Calculations on BaCaZr₂O₆ [Cmmm, no. 65] with r²SCAN yield a heat of formation of -3.52 eV/atom.
Calculations on NiAl₂O₄ (nickel aluminum oxide) [Fd3̄m, no. 227] with PET-OMat-S (machine-learned potential) yield a minimum optical phonon frequency ω_min at the Γ point (imaginary modes negative) of 188.2 cm-1.
With PET-MAD-S 1.6 (machine-learned potential), we obtain for LiHgH₂ [P4/mmm, no. 123] (at 10 gigapascals) a V/N of 10.0 A^3/atom.
With GGA-PBEsol, we obtain for Ge₂Sn₂S₃Se [Pm, no. 6] (at 6 gigapascals) a largest S–ligand distance in the first coordination shell of 2.877 Å and a volume change of -9.133 %.
Calculations on PtNiSi₂ [Pmn2₁, no. 31] (uniaxially strained by +2.4% along [100]) with GGA-PBE yield a D(E) averaged from about 0.2 eV below to about 0.2 eV above E_F of 0.255 states/eV per atom.
With r²SCAN, we obtain for ordered Hf₀.₇₅Zr₀.₂₅O₂ [P4̄2m, no. 111] a V/N of 11.1 A^3/atom.
Calculations on Ag2CuSn [Pmm2] (+3% shear strain between [001] and [100]) with GGA-PBEsol yield a D(E) averaged from about 0.2 eV below to about 0.2 eV above E_F of 0.259 states/eV per atom, a ΔE vs. the undeformed cell of 1.433 meV atom⁻¹ and a shear stress σ_s of 0.931 GPa.
Calculations on WSSe [P-6m2] (P-6m2 order with 5% unlike pairs) with PBE+D3(BJ) yield a crystallographic density D_x of 8.771 g/cm³, an average nearest-neighbor distance ⟨d_NN⟩ of 2.462 Å, an a of 3.215 Å and a unit cell dimension c of 24.94 Å.
With vdW-DF-cx, we obtain for HfZr3S8 [P-4m2] (remark: doubtful: it includes the strain energy of another functional's geometry) a heat of formation of -1.61 eV/atom.
Calculations on TiNbSi₂ [Cmmm, no. 65] ((001) in-plane biaxial strain of -2.4%) with GGA-PBE yield a V/N of 15.0 A^3/atom.
Calculations on hcp ruthenium metal with CHGNet 0.3.0 (machine-learned potential) yield a minimum optical phonon frequency ω_min at the Γ point (imaginary modes negative) of 82.42 cm-1.
Calculations on K₃NbO₈ [I4̄2m, no. 121] with GGA-PBE yield a heat of formation of -1.44 eV/atom.
Calculations on ordered PtTe₀.₅Se₁.₅ [P2/m, no. 10] ((001) in-plane biaxial strain of +2%) with r²SCAN (remark: doubtful) yield a D(E) averaged from about 0.4 eV below to about 0.4 eV above E_F of 0.248 states/eV per atom.
Calculations on Ta2WMo2C5 [P3m1] (+1% biaxial strain in the (0001) plane) with GGA-PBEsol yield an a of 2.971 Å, a unit cell dimension c of 14.13 Å, a crystallographic density D_x of 12.27 g/cm³, an average nearest-neighbor distance ⟨d_NN⟩ of 2.202 Å, a shortest center-to-vertex distance in the C coordination polyhedron of 2.175 Å and a largest C–ligand distance in the first coordination shell of 2.282 Å.
With PET-OMat-S (machine-learned potential), we obtain for Mg₃PCl₃ [Pm3̄m, no. 221] (remark: without LO-TO splitting) a top zone-centre optical mode of 320 cm-1.
Calculations on ordered Si₀.₅Ge₀.₅ [P3̄m1, no. 164] (fixed SiSn cell) with GFN1-xTB (tight binding) yield a C44 of 24.32 GPa, a Voigt-Reuss-Hill Poisson ratio ν_VRH of 0.233, an aggregate compressional wave velocity V_P of 5.097 km/s, a polycrystalline transverse sound velocity of 3.008 km/s and a Θ_D (elastic) of 333.5 K.